Crystal	Symmetry	Method	Result
SrPd2GaAl	P4/nmm	r²SCAN	PDOS(E_F) of strontium 4d orbitals per eV per atom of Sr 0.53; PDOS(E_F) of palladium 4d orbitals per eV per atom of Pd 0.28; PDOS(E_F) of gallium 4s orbitals per eV per atom of Ga 0.084; PDOS(E_F) of gallium 4p orbitals per eV per atom of Ga 0.66; PDOS(E_F) of aluminum 3p orbitals per eV per atom of Al 0.69
Mg14NbSb	Amm2	r²SCAN	PDOS(E_F) of niobium 4d orbitals per eV per atom of Nb 1.12; PDOS(E_F) of antimony 5s orbitals per eV per atom of Sb 0.015; PDOS(E_F) of antimony 5p orbitals per eV per atom of Sb 0.27
Au6Bi5	Cmmm	r²SCAN	PDOS(E_F) of gold 5d orbitals per eV per atom of Au 0.089; PDOS(E_F) of bismuth 6s orbitals per eV per atom of Bi 0.019; PDOS(E_F) of bismuth 6p orbitals per eV per atom of Bi 0.59
Ca5AgZn4	P4/mmm	r²SCAN	PDOS(E_F) of calcium 3d orbitals per eV per atom of Ca 0.65; PDOS(E_F) of silver 4d orbitals per eV per atom of Ag 0.027; PDOS(E_F) of zinc 3d orbitals per eV per atom of Zn 0.005